Crystal; Symmetry; Theory; Remark; Directionally averaged hole effective mass (harmonic mean) [m₀]
Na₃AsS₄; I4̄3m; DFT (r2SCAN); -; 0.995
ZnBe₂BaB₂O₆F₂; P3̄; DFT-PBEsol; doubtful; 2.136
Sr2CaBi2; Cmc21; TASK; -; 0.301
Bi₂S₃; P2₁/c; DFT (LDA); -; 0.422
Lu₅N₃O₃; Pmm2; HLE16; doubtful; 1.638
Y₂CsF₇; Cmmm; DFT (r2SCAN); -; 2.894
TiSiO₄; Cmmm; mBJ; -; 1.947
C₁₀H₁₄O₄Pt; P1̄; HSE06+D3; doubtful; 2.252